First-principles data

Calculations on CdHg3Se2Te2 [Pmm2] with Stillinger-Weber (force field) yield a wavenumber of the lowest-lying optical phonon at the Brillouin zone centre (negative if imaginary) of 42.31 1/cm. Calculations on Al2Pt4ZrY [P-6m2] with DFT (PBEsol) yield a DOS within ~0.2 eV of E_F of 0.582 states/eV per atom, a Hill-averaged shear modulus G_H of 56.24 GPa, a VRH-averaged elastic modulus E of 151.3 GPa, an elastic stiffness constant C11 of 247.4 GPa, an elastic stiffness constant C12 of 150.7 GPa and an elastic stiffness constant C13 of 109.0 GPa. With r2SCAN+SOC, we obtain for CaSrTe6 [P-4] a formation energy per atom of -0.85 eV/atom. Calculations on ZrYAs2 [R-3m] (in the YZrP2 lattice) with DFT (PBEsol) yield a DOS within ~0.2 eV of E_F of 0.387 states/eV per atom and a mean magnitude of the group velocity on the Fermi surface of 6.246 10⁵ m/s. With r2SCAN meta-GGA, we obtain for WNbTa4 [C2/m] a d_min(Nb–first shell) of 2.828 Å and a longest Nb–X distance (X = first-shell neighbor) of 2.838 Å. Calculations on ZnCdMg2O4 [Cm] (+1% biaxial strain in (001), no Poisson relaxation) with HISS yield a calculated VBM–CBM gap of 3.77 eV. With DFT-LDA, we obtain for AgCuN2C2O2 [C2/m] a formation energy per atom of 0.26 eV/atom. Calculations on Al2CuRu3 [P4/mmm] with DFT (PBEsol) yield a wavenumber of the lowest-lying optical phonon at the Brillouin zone centre (negative if imaginary) of 131.5 1/cm. With DD-r2SCANH, we obtain for Mg2Cd3S3Te2 [R3m] a calculated minimum direct energy gap of 1.556 eV. With DFT (PBEsol), we obtain for Bi5In2Ga3 [I-4m2] (ε_biax = +2.4% in the (100) plane) a wavenumber of the lowest-lying optical phonon at the Brillouin zone centre (negative if imaginary) of 24.69 1/cm. Calculations on NiV [P21/m] with DFT-LDA yield a cell volume per atom of 11.1 Å^3/atom. Calculations on Mo2W8NbTa [Cm] with optB86b-vdW yield a calculated VBM–CBM gap of 0.00 eV. With HSE06 hybrid DFT, we obtain for Ni3Ge [P63/mmc] (remark: without LO-TO splitting) a highest optical phonon frequency at Γ of 297 1/cm. With PBEsol+DMFT, we obtain for Al2Fe3Ti [P4/mmm] a largest long-lived d-shell local moment in the paramagnetic state of 0.809 μB, a max. instantaneous d moment of 1.809 μB and a quasiparticle mass renormalisation of 1.722. With MACE-MPA-0 (machine-learned potential), we obtain for Z-phase CrTaN an elastic stiffness constant C44 of 108.1 GPa, a Poisson's ratio ν_H in the Hill approximation of 0.301, a v_L (polycrystal) of 5.931 km/s, a shear sound speed (polycrystalline) of 3.162 km/s and a Debye temperature Θ_D from the average sound velocity of 470.7 K. With AM05, we obtain for RhCoSi4 [I422] a cell volume per atom of 12.9 Å^3/atom. With r2SCAN meta-GGA, we obtain for In5CoLa [P4/mmm] a DOS within ~0.2 eV of E_F of 0.379 states/eV per atom. With PET-OMAD-S (machine-learned potential), we obtain for W8TiTa [P-1] a cell volume per atom of 15.8 Å^3/atom. Calculations on La3KCs2TeSe5 [Cm] with DFT (PBEsol) yield a bulk modulus B of 32 GPa. With r2SCAN meta-GGA, we obtain for Bi4CdSb4Se [R3m] a formation energy per atom of -0.04 eV/atom. With SevenNet-l3i5 (machine-learned potential), we obtain for Pd3W2MoHf6 [Cmmm] a cell volume per atom of 18.3 Å^3/atom. Calculations on MgCs2H4 [I4/mmm] (-0.8% strain applied along the [100] axis) with DD-RSH-CAM yield a calculated minimum direct energy gap of 5.471 eV. Calculations on HgBaAsH [P4/nmm] (ε_biax = -0.5% in the (001) plane) with DFT (PBEsol) yield a wavenumber of the lowest-lying optical phonon at the Brillouin zone centre (negative if imaginary) of 40.64 1/cm. Calculations on TaHf3CN3 [Pm-3m] with r2SCAN meta-GGA yield a wavenumber of the lowest-lying optical phonon at the Brillouin zone centre (negative if imaginary) of 121.2 1/cm.